Simulation summary

- trigonal CoRu2 (P-3m1, no. 164), (0001) surface, t_film = 18.9 Å: DFT (r2SCAN) magnetic moment 0.93 Bohr magnetons per atom
- tetragonal SnVO4 (I41md, no. 109), (110) surface, t_film = 6.9 Å: hybrid DFT (HSE06) magnetic moment 0.17 Bohr magnetons per atom
- CaFePN (P4/nmm), (100) surface, 3.6 Å film: hybrid DFT (HSE06) magnetic moment 0.50 Bohr magnetons per atom
- tetragonal Pr2Be2GeO7 (P-421m, no. 113), (100) surface, t_film = 3.8 Å: DFT (r2SCAN) (remark: not the ground state) magnetic moment 0.33 Bohr magnetons per atom
- monoclinic RuCuAg2Co2 (C2/m, no. 12): DFT-PBEsol magnetic moment 0.79 Bohr magnetons per atom
- tetragonal Ir2V (I41/amd, no. 141), (001) surface, t_film = 5.8 Å: DFT (r2SCAN) magnetic moment 0.34 Bohr magnetons per atom
- tetragonal Rh2MnTi (P4/mmm, no. 123), (110) surface, t_film = 8.7 Å: DFT (r2SCAN) magnetic moment 1.10 Bohr magnetons per atom
- monoclinic NiPtCe2Mg4 (Pm, no. 6): DFT-PBEsol magnetic moment 0.14 Bohr magnetons per atom